Calculated properties

cesium potassium chloride Cs2KCl3 (space group P-3m1, no. 164), with the lattice vectors of Cs2KBr3 by GW (G0W0@HSE06) => theoretical band gap 7.66 eV
Al4P2AsSb (space group P-42m) by HSE06 => theoretical band gap 1.20 eV
intermetallic ZrCoNiZn (space group F-43m, no. 216), +1% [111] uniaxial strain by HSE06 => theoretical band gap 0.00 eV
intermetallic NbPt3 (space group Pm-3m, no. 221), +1% biaxial strain parallel to (001), zero out-of-plane strain by r²SCAN => theoretical band gap 0.00 eV